Calculated properties

Sr₂LuIn (Fm3̄m); revPBE; D(E) averaged from about 0.2 eV below to about 0.2 eV above EF: 0.550 states/eV per atom; mean Fermi velocity ⟨vF⟩: 3.838 10⁵ m/s
CoCu₂In (P4mm); GGA-PBEsol; D(E) averaged from about 0.2 eV below to about 0.2 eV above EF: 0.708 states/eV per atom; mean Fermi velocity ⟨vF⟩: 3.343 10⁵ m/s; spin polarization near EF: -24.01 %; max. atomic spin moment ms: 0.598 Bohr magnetons
ThFe₂ (Fd3̄m), keeping the ThOs₂ lattice; r2SCAN meta-GGA; D(E) averaged from about 0.2 eV below to about 0.2 eV above EF: 1.177 states/eV per atom; spin polarization near EF: -31.94 %; max. atomic spin moment ms: 2.813 Bohr magnetons
CdCuZnTe₃ (Imm2), [010] axis strained uniaxially by -0.5%; GGA-PBEsol; D(E) averaged from about 0.2 eV below to about 0.2 eV above EF: 0.430 states/eV per atom; total energy per atom referenced to zero strain: 0.080 meV atom⁻¹; stress along the uniaxial loading direction (positive for tension): -0.180 GPa